DFT results

NbCr₂C₂ [R3̄m], +1.5% [11̄00] uniaxial strain, lateral dimensions fixed by DFT-PBEsol => near-Fermi-level density of states (DOS, window half-width ≈ 0.2 eV) 0.937 states/eV per atom, strain energy 3.405 meV per atom, tension-positive uniaxial stress 6.705 GPa